Calculated properties

With PBEsol, we obtain for tin diffusing along a symmetric Σ3 (111)[1-10] tilt grain boundary in BCC molybdenum (remark: the same calculation in r2SCAN missed its lab check) a segregation energy from its most stable site in bulk Mo (negative if bound) of -0.99 eV.